Computed values

Task: estimate the r²SCAN result for Nb₂₁S₈ (space group I4/m).
Answer: total magnetic moment per atom 0.00 μB per atom